| formula | space group | system | theory | remark | result |
|---|---|---|---|---|---|
| Ag2GeO3 (100) | Pmmn | 4.6 Å film | DFT (PBEsol) | - | work function Φ 5.3 eV |
| WSSe | Pm | ultrathin sheet, 4 layers | optB86b-vdW | doubtful | ionization potential (IP) 4.5 eV |